DFT results

Compound	Case	Theory	Remark	Result
a free-standing (111) film of 8 cation layers cut from polar orthorhombic (Pca21) Hf0.5Zr0.5O2	polar axis c, Hf and Zr in alternate planes, bare	one-shot HSE06 on r2SCAN+rVV10 orbitals and geometries	not checked against measurements; the k-mesh can miss a band edge	surface ionization energy at the positive end of the polarization 4.84 eV; IE of the P⁻ face 7.95 eV; electron affinity (positive polarization face) 2.03 eV; electron affinity (negative polarization face) 5.14 eV; theoretical band gap (counting any surface states) 2.81 eV
a free-standing (-101) film of 8 cation layers cut from monoclinic (P21/c) ZrO2	with 4 H2O taken up on each face per 35 Å² cell	r2SCAN+rVV10	not checked against measurements; some molecules are loosely bound and turn easily; sensitive to the arrangement of H; the k-mesh can miss a band edge	ionization energy averaged over both surfaces 6.29 eV; electron affinity E_vac − EC (avg. of both sides) 2.07 eV; theoretical band gap (counting any surface states) 4.21 eV
Pca2_1 HfO₂ (011) slab in vacuum (8 cation layers)	biaxially strained by +3%, bare surfaces, polar axis [001], surface polarity assigned as cut	r2SCAN+rVV10	not checked against measurements; the film left that phase as it relaxed, and what it became depends on the search; the k-mesh can miss a band edge	surface ionization energy at the positive end of the polarization 6.29 eV; IE of the P⁻ face 6.29 eV; electron affinity (positive polarization face) 1.78 eV; electron affinity (negative polarization face) 1.78 eV; theoretical band gap (counting any surface states) 4.51 eV